DFT results

A N_O center in alpha-gallium oxide was studied in r²SCAN with HSE06 band edges, where its zero phonon line (hole capture at charge -1) equals 2.32 eV, its relaxation energy (hole capture at charge -1) equals 1.06 eV, its mean phonon energy (hole capture at charge -1) equals 52 meV, its lower bound on the Huang Rhys factor (hole capture at charge -1) equals 20.4, its classical barrier to nonradiative capture (hole capture at charge -1) equals 0.37 eV and its emission peak if radiative (hole capture at charge -1) equals 1.26 eV.

A N_Te center in SrCaTeSe (R3m, No. 160) was studied in r²SCAN+rVV10 with HSE06 band edges (remark: further charges may be stable), where its zero phonon line (electron capture at charge 0) equals 1.75 eV, its relaxation energy (electron capture at charge 0) equals 0.68 eV, its mean phonon energy (electron capture at charge 0) equals 20 meV, its lower bound on the Huang Rhys factor (electron capture at charge 0) equals 34.7, its classical barrier to nonradiative capture (electron capture at charge 0) equals 0.42 eV and its emission peak if radiative (electron capture at charge 0) equals 1.07 eV.